Relaxed structures from a DFT study of Be on Pt's site at the coherent twin boundary on (111) in Pt (Fm-3m)

They can include metastable forms and reference structures, such as a clean host or a free molecule. Learned potentials proposed many of the starting structures, and made any amorphous part.

A guest at one site (BePt191), relaxed in r2SCAN:
192
Lattice="8.3613 -4.8274 0 0 9.6548 0 0 0 36.4897" pbc="T T T"
Pt 5.55 -3.203 2.228
Pt 1.359 -0.783 2.162
Pt 4.157 -0.783 2.221
Pt 6.965 -0.838 2.221
Pt 0.003 1.566 2.162
Pt 2.816 1.624 2.228
Pt 5.608 1.621 2.221
Pt 1.401 3.99 2.221
Pt 4.209 4.044 2.221
Pt 7.008 4.044 2.162
Pt 0.003 6.406 2.228
Pt 2.758 6.448 2.221
Pt 6.971 -4.023 4.462
Pt 2.785 -1.607 4.497
Pt 5.569 -1.607 4.502
Pt 1.395 0.804 4.462
Pt 4.189 0.81 4.502
Pt 6.972 0.797 4.502
Pt 0.002 3.213 4.497
Pt 2.797 3.22 4.502
Pt 5.581 3.221 4.497
Pt 1.394 5.624 4.502
Pt 4.177 5.637 4.502
Pt 0.002 8.046 4.462
Pt 0.003 0 6.745
Pt 4.184 -2.414 6.779
Pt 6.972 -2.418 6.764
Pt 2.785 0.001 6.764
Pt 5.577 0 6.775
Pt 1.395 2.41 6.764
Pt 4.182 2.413 6.779
Pt 6.973 2.417 6.764
Pt 0.003 4.828 6.779
Pt 2.79 4.827 6.775
Pt 5.581 4.828 6.764
Pt 1.393 7.244 6.764
Pt 5.577 -3.218 9.073
Pt 1.397 -0.805 9.066
Pt 4.184 -0.805 9.077
Pt 6.971 -0.804 9.077
Pt 0.003 1.609 9.066
Pt 2.79 1.609 9.073
Pt 5.576 1.609 9.077
Pt 1.396 4.023 9.077
Pt 4.183 4.022 9.077
Pt 6.971 4.022 9.066
Pt 0.003 6.436 9.073
Pt 2.791 6.436 9.077
Pt 4.183 -2.414 11.38
Pt 6.971 -2.415 11.376
Pt 0.003 0 11.371
Pt 2.788 0 11.376
Pt 5.577 0 11.381
Pt 1.395 2.412 11.376
Pt 4.183 2.413 11.38
Pt 6.971 2.415 11.376
Pt 0.003 4.828 11.38
Pt 2.79 4.827 11.381
Pt 5.578 4.827 11.376
Pt 1.395 7.242 11.376
Pt 6.971 -4.023 13.649
Pt 1.395 0.804 13.649
Pt 0.002 8.046 13.649
Pt 2.789 -1.609 13.651
Pt 5.577 -1.61 13.652
Pt 4.182 0.804 13.652
Pt 6.97 0.805 13.652
Pt 0.002 3.218 13.651
Pt 2.789 3.218 13.652
Pt 5.577 3.218 13.651
Pt 1.396 5.633 13.652
Pt 4.184 5.631 13.652
Pt 5.577 -3.218 15.929
Pt 1.396 -0.805 15.927
Pt 4.183 -0.805 15.929
Pt 6.97 -0.805 15.929
Pt 0.002 1.609 15.928
Pt 2.789 1.609 15.929
Pt 5.577 1.609 15.929
Pt 1.396 4.023 15.929
Pt 4.183 4.023 15.929
Pt 6.97 4.023 15.928
Pt 0.002 6.437 15.929
Pt 2.79 6.437 15.929
Pt 4.183 -2.414 18.207
Pt 6.97 -2.414 18.207
Pt 0.003 0 18.207
Pt 2.789 0 18.207
Pt 5.577 0 18.207
Pt 1.396 2.413 18.207
Pt 4.183 2.414 18.207
Pt 6.97 2.414 18.207
Pt 0.003 4.827 18.207
Pt 2.79 4.827 18.207
Pt 5.577 4.827 18.207
Pt 1.396 7.241 18.207
Pt 6.97 -4.023 20.487
Pt 2.789 -1.609 20.486
Pt 5.577 -1.609 20.486
Pt 1.396 0.804 20.487
Pt 4.183 0.805 20.486
Pt 6.97 0.805 20.486
Pt 0.003 3.218 20.486
Pt 2.79 3.218 20.486
Pt 5.577 3.218 20.486
Pt 1.396 5.632 20.486
Pt 4.183 5.632 20.486
Pt 0.003 8.046 20.487
Pt 5.577 -3.218 22.763
Pt 1.395 -0.804 22.766
Pt 4.182 -0.804 22.762
Pt 6.97 -0.806 22.762
Pt 0.002 1.608 22.766
Pt 2.79 1.609 22.763
Pt 5.577 1.609 22.762
Pt 1.396 4.022 22.762
Pt 4.184 4.023 22.762
Pt 6.971 4.023 22.766
Pt 0.002 6.437 22.763
Pt 2.789 6.437 22.762
Pt 4.183 -2.414 25.034
Pt 6.971 -2.415 25.039
Pt 0.002 0 25.044
Pt 2.788 0 25.039
Pt 5.577 0 25.034
Pt 1.395 2.412 25.039
Pt 4.183 2.414 25.034
Pt 6.971 2.415 25.039
Pt 0.002 4.827 25.034
Pt 2.79 4.827 25.034
Pt 5.578 4.827 25.039
Pt 1.395 7.242 25.039
Pt 6.97 -4.023 27.349
Pt 2.79 -1.609 27.342
Pt 5.576 -1.609 27.337
Pt 1.396 0.805 27.349
Pt 4.184 0.805 27.337
Pt 6.97 0.804 27.337
Pt 0.003 3.218 27.342
Pt 2.79 3.218 27.337
Pt 5.577 3.218 27.342
Pt 1.396 5.631 27.337
Pt 4.183 5.632 27.337
Pt 0.003 8.045 27.349
Pt 4.182 -2.413 29.636
Pt 5.577 0 29.64
Pt 4.184 2.414 29.636
Pt 0.002 4.826 29.636
Pt 2.79 4.827 29.64
Pt 6.973 -2.417 29.65
Pt 0.002 0 29.67
Pt 2.785 -0.001 29.65
Pt 1.393 2.41 29.65
Pt 6.972 2.418 29.65
Pt 5.581 4.827 29.65
Pt 1.395 7.245 29.65
Pt 5.581 -3.221 31.918
Pt 4.189 -0.81 31.913
Pt 6.972 -0.797 31.913
Pt 2.785 1.607 31.918
Pt 5.569 1.607 31.913
Pt 1.394 4.03 31.913
Pt 4.177 4.018 31.913
Pt 0.002 6.442 31.918
Pt 2.797 6.434 31.913
Pt 1.395 -0.804 31.953
Pt 0.002 1.608 31.953
Pt 6.971 4.023 31.953
Pt 2.816 -1.625 34.187
Pt 5.608 -1.621 34.194
Pt 4.157 0.783 34.194
Pt 6.965 0.838 34.194
Pt 0.003 3.249 34.186
Pt 2.758 3.206 34.194
Pt 5.55 3.203 34.186
Pt 4.209 5.611 34.194
Pt 1.401 5.665 34.194
Pt 7.008 -4.045 34.253
Pt 1.359 0.783 34.253
Pt 0.003 8.089 34.253
Be 8.36 -4.825 36.453
Pt 7 -2.466 36.452
Pt 4.183 -2.414 36.452
Pt 2.729 0 36.452
Pt 5.577 0 36.452
Pt 1.366 2.361 36.452
Pt 4.183 2.414 36.452
Pt 7 2.466 36.452
Pt 0.002 4.827 36.452
Pt 2.79 4.827 36.452
Pt 5.637 4.827 36.452
Pt 1.366 7.293 36.452
